Compound	Case	Theory	Remark	Result
wurtzite-phase GaN (0001) layer between two grounded Ta-terminated TaN (111) contacts	8-cation-layer monodomain film, rock-salt TaN electrodes strained to match it	RPBE on r2SCAN+rVV10 geometries	not checked against measurements; an interface reacted; a band edge is near the Fermi level in r2SCAN+rVV10, so carriers may spill into the film	out-of-plane electric field in the film (negative if it opposes the polarization) -2.4 MV/cm
hydrogenated amorphous silicon carbonitride (SiCN:H) with 21% H (modelled as Si46N32C26H28)	reaction Si-C + H2O → Si-OH + H-C of one molecule with one Si-C bond, at one 2.08 Å bond picked as typical, with the attacked Si bonded to 1 H, 1 N and 2 C, and the leaving C to 1 H and 3 Si at angles of 93°, 120° and 138° to the bond	rev-vdW-DF2 on r2SCAN+rVV10 geometries	not checked against measurements; the glass is a bond-switching model; this glass's gap and easiest reactions may be those of defects	energy of the molecule beside the bond before it reacts (relative to the free gas and the empty glass) 0.34 eV
reaction NbH2(Cp)* → NbH2* + (Cp)* on Si-terminated NbSi2(10-12)	-	r2SCAN+rVV10//rev-vdW-DF2	this method puts whole depositions too far uphill; the surface itself rearranges	reaction energy (each species adsorbed separately) 1.93 eV
electron-induced loss of a singly charged bromine cation from gas-phase CrOBr leaving neutral CrO and 2 free electrons	-	CCSD(T)//ωB97X-D3(BJ)	not checked against measurements; some of this molecule's thresholds have a large triples correction	thermochemical threshold energy at 0 K 15.54 eV